Calculated properties

With harmonic transition-state theory on RPBE//rev-vdW-DF2, we obtain for HCHO* → CH2* + O* on Al/Rh-terminated RhAl(110) a log10 of the forward rate constant in s⁻¹ at 200 °C of 7.4, a log10 of the forward rate constant in s⁻¹ at 300 °C of 8.4, a log10 of the forward rate constant in s⁻¹ at 400 °C of 9.1, a log10 of the reverse rate constant in s⁻¹ at 300 °C, per site at unit coverages of 4.7 and a log10 of the reaction probability per gas-surface collision at 300 °C of -5.5.
With harmonic transition-state theory on r2SCAN+rVV10//rev-vdW-DF2, we obtain for dissociation of adsorbed Ru(cyclo[CH2CHCHCHCHCH])(C6H6) into Ru(C6H6)* and cyclo[CH2CHCHCHCHCH]* on Ru(0001) (remark: the same calculation in rev-vdW-DF2 missed its lab check on barriers; the barrier may be far too high, as the path may not begin at the reactant's lowest pose) a log10 of the forward rate constant in s⁻¹ at 200 °C of 1.7, a log10 of the forward rate constant in s⁻¹ at 300 °C of 4.0, a log10 of the forward rate constant in s⁻¹ at 400 °C of 5.5 and a log10 of the reverse rate constant in s⁻¹ at 300 °C, per site at unit coverages of -0.4.